DFT results

According to ωB97M-V//ωB97X-D3(BJ), the gas-phase dissociative ionization e⁻ + AsHEt → AsH⁺ + C2H5 + 2 e⁻ (remark: not checked against measurements) has a thermochemical threshold energy at 0 K of 11.82 eV.
According to B2GP-PLYP-D3(BJ)//ωB97X-D3(BJ), dissociative electron attachment to gas-phase InF3 yielding F⁻ and InF2 (remark: not checked against measurements) has a thermochemical threshold energy at 0 K of 0.95 eV.
At the ωB97M-V//ωB97X-D3(BJ) level, the F-loss channel forming ReO2F⁻ in DEA to gaseous ReO2F2 (remark: not checked against measurements) shows a thermochemical threshold energy at 0 K of 1.93 eV.
At the PBE0-D3(BJ)//ωB97X-D3(BJ) level, electron-impact ion-pair formation from gas-phase OsF3 giving OsF2⁺ and F⁻ (remark: not checked against measurements) shows a thermochemical threshold energy at 0 K of 10.35 eV.